Computed values

According to r²SCAN, monoclinic CsHSeO₄ (P2₁/c, no. 14) has an effective electron mass at 3° to the c direction of 0.59 m₀ and an effective electron mass m*e (⊥ to that direction) of 0.63 m₀.